HSE predicts that NbMoPd (P4/nmm) has a ΔH_f of -0.27 eV per atom. HSE gives YFrTe₂ (No. 194) a ΔH_f of -1.58 eV per atom. r²SCAN+rVV10 gives Rh₇V (No. 225) a ΔH_f of -0.20 eV per atom. GGA-PBEsol gives TlInMo2O8 (P-3m1) a ΔH_f of -1.80 eV per atom. GGA-PBEsol gives AgCu3 (Cmmm) a ΔH_f of 0.10 eV per atom. DFT-LDA gives Zn2Ga2Sn (P-3m1) a ΔH_f of 0.09 eV per atom. MS-B86bl predicts that Zr3TiN4O2 (Cm) (remark: doubtful: it includes the strain energy of another functional's geometry) has a ΔH_f of -1.95 eV per atom. r²SCAN+D3(BJ)-ATM gives Zr3Pd2PtZn3In3 (Imm2) (remark: doubtful: it includes the strain energy of another functional's geometry) a ΔH_f of -0.56 eV per atom. optB86b-vdW predicts that CdPdMgBa (No. 160) has a ΔH_f of -0.43 eV per atom. GGA-PBEsol predicts that Rb2GeF2Cl4 (C2/m) has a ΔH_f of -1.89 eV per atom. MACE-MPA-0 (machine-learned potential) predicts that RhIr₃Mn₂Ta₂ (No. 69) has a ΔH_f of -0.53 eV per atom. N12 gives Ag₆Ca₃SrGe₂ (No. 160) (remark: doubtful: it relaxed to a cell whose proportions differ from the given one's by over 8%) a ΔH_f of -0.23 eV per atom.